Computed values

[r2SCAN meta-GGA] tetragonal intermetallic Ti₂FeCu [No. 123] (remark: metallic, and in good metals electrons carry most of the heat): bulk over shear modulus = 2.53, longitudinal sound speed = 5.72 km/s, transverse sound speed = 2.91 km/s, mean sound speed = 3.26 km/s, Debye temperature = 404 K, minimum lattice thermal conductivity = 1.1 W/(m K)
[r2SCAN meta-GGA] orthorhombic intermetallic ScFeIr [No. 74]: colour CIELAB (L*) = 80, colour CIELAB (a*) = 0.00, colour CIELAB (b*) = 1, colour CIELAB (C*) = 1